Calculated properties

## reaction Ru(cod)(CO)3* → Ru(CO)3* + cod* on Ru(0001) precovered with 7.5 O per nm², 1.59 nm² cell, cod: 1,5-cyclooctadiene
optB88-vdW//rev-vdW-DF2 results
remark: the same calculation in rev-vdW-DF2 missed its lab check on clean surfaces' barriers; a ligand is bound by another atom than usual; the barrier may be far too high, as the path may not begin at the reactant's lowest pose; only an estimate, as no saddle converged
activation barrier from the adsorbed reactant: 1.73 eV

## reaction IrCp(CO)* → Ir(CO)* + (Cp)* on Ir(100)
RPBE//rev-vdW-DF2 results
remark: an adsorbate's ring lies on the surface, and has nearly left its metal
activation barrier from the adsorbed reactant: 0.90 eV

## Rh(100): cyclo[C(CH2CH3)CH2CH2CH2CH2]* → cyclo[C(CH2CH3)CH2CH2CH2CH]* + H*
r²SCAN+rVV10//rev-vdW-DF2 results
remark: the same calculation in rev-vdW-DF2 missed its lab check
activation barrier from the adsorbed reactant: 0.05 eV